Formula	Case	Functional	Remark	Result
OH-terminated amorphous HfO$_{2}$ (6.7 OH nm⁻²)	reaction O-H* + HfCl4 → O-HfCl3* + HCl at a full inhibitor layer of 1,2-ethanedithiol (bound by ethanedithiol + OH* → C2H5S2* + H2O; 3.3 per nm²), supercell area 1.19 nm², p$_{gas}$ = 10 Pa	transition-state theory on rev-vdW-DF2//r²SCAN+rVV10	not checked against measurements; an unconfirmed saddle; one patch of a glass that a learned potential made; the separated products may be too high; with estimated vibrations	log10 of the net rate per site in s⁻¹ at 150 °C, for this reaction in the absence of competing ones -4.1; log10 of the net rate per site in s⁻¹ at 250 °C, for this reaction in the absence of competing ones -3.5; log10 of the net rate per site in s⁻¹ at 350 °C, for this reaction in the absence of competing ones -3.2
clean W(110)	reaction HfCp(OMe)3 → C8H13HfO3* + H* (by C-H scission; HfCp(OMe)3 = (cyclopentadienyl)trimethoxohafnium) at a full inhibitor layer of butanethiol (bound by BuSH → C4H9S* + ½ H2; 6.1 per nm²), lateral cell area: 1.48 nm²	rev-vdW-DF2//r²SCAN+rVV10	not checked against measurements; from a constrained structure, not a true saddle; the inhibitors move aside, over an unknown barrier	transition-state energy referenced to the reactants at infinite separation 5.69 eV; activation barrier from the adsorbed state 6.07 eV; inhibitor-induced shift in transition-state energy (inhibited minus uninhibited surface, each at its best site) 8.36 eV
clean Mo(110)	dicarbonyl(methylcyclopentadienyl)(nitrosyl)molybdenum adsorbed on a full inhibitor layer of aniline (bound by aniline → C6H6N* + ½ H2; 2.6 per nm²), lateral cell area: 1.54 nm²	r²SCAN+rVV10	-	shortest distance from the molecule's O to an inhibitor's H 2.22 Å; precursor Mo height relative to the top of the undisturbed layer (highest heavy atom) 3.7 Å; net Bader charge of the adsorbed molecule -0.03 e
clean Co(0001)	reaction [C4H9S]* + CoCp2 → C5H5* + [C4H9S]Co(C5H5) (CoCp2 = bis(cyclopentadienyl)cobalt) at a full inhibitor layer of butanethiol (bound by BuSH → C4H9S* + ½ H2; 6.1 per nm²), supercell area 1.47 nm², p$_{gas}$ = 10 Pa	transition-state theory on rev-vdW-DF2//r²SCAN+rVV10	not checked against measurements; a structure isn't fully relaxed; an inhibitor lifts off the surface, over an unknown barrier; from a constrained structure, not a true saddle; with estimated vibrations	log10 of the reactive uptake coefficient at 250 °C -48.5
(101) surface of α-cristobalite SiO$_{2}$ with 4.9 single Si-OH groups per nm²	reaction O-H* + HfCp(NMe2)3 → O-Hf(NMe2)3* + CpH (with further changes of bonds; HfCp(NMe2)3 = (cyclopentadienyl)tris(dimethylamido)hafnium), lateral cell area: 1.63 nm²	ωB97M-V//r²SCAN+rVV10	not checked against measurements; other bonds change too; the gaseous product is hardly bound there	ΔE$_{rxn}$ (separated reactants → adsorbed products) -1.43 eV
clean Cu(100)	tricarbonyl(trimethylenemethane)ruthenium adsorbed on a full inhibitor layer of aniline (bound by aniline → C6H6N* + ½ H2; 3.9 per nm²), less one molecule per cell,, lateral cell area: 1.01 nm²	r²SCAN+rVV10	-	shortest distance from the molecule's H to an inhibitor's C 2.58 Å; precursor Ru height relative to the top of the undisturbed layer (highest heavy atom) 0.9 Å; net Bader charge of the adsorbed molecule -0.03 e
clean Rh(111)	reaction C4H9S* → C4H8 + SH* at a full inhibitor layer of butanethiol (bound by BuSH → C4H9S* + ½ H2; 7.0 per nm²), lateral cell area: 0.99 nm²	transition-state theory on optB88-vdW//r²SCAN+rVV10	r2SCAN+rVV10 missed its lab check on layers' densities and losses; a higher saddle may lie on the way; a lower path may exist; its electronic state is in doubt; r2SCAN+rVV10's magnetism here may be an artefact; the loss may only thin the layer; with estimated vibrations	log10 of the net rate per site in s⁻¹ at 150 °C, for this reaction in the absence of competing ones -14.0; log10 of the net rate per site in s⁻¹ at 250 °C, for this reaction in the absence of competing ones -8.9; log10 of the net rate per site in s⁻¹ at 350 °C, for this reaction in the absence of competing ones -5.4; log10 of the net rate per site in s⁻¹ at 450 °C, for this reaction in the absence of competing ones -2.9
hexagonal-phase La$_{2}$O$_{3}$(0001) hydroxylated to 10.0 OH groups/nm²	reaction Ru(tmm)(CO)3 → Ru(tmm)(CO)2* + CO (Ru(tmm)(CO)3 = tricarbonyl(trimethylenemethane)ruthenium) at a full inhibitor layer of aniline (bound by aniline + OH* → C6H6N* + H2O; 3.3 per nm²), supercell area 1.20 nm², p$_{gas}$ = 10 Pa	transition-state theory on HSE06-D3(BJ)//r²SCAN+rVV10	not checked against measurements; from a constrained structure, not a true saddle; the slab has a lower form; the surface has many forms, and lower ones may exist; with estimated vibrations	log10 of the rate constant from the adsorbed state in s⁻¹ at 250 °C -23.7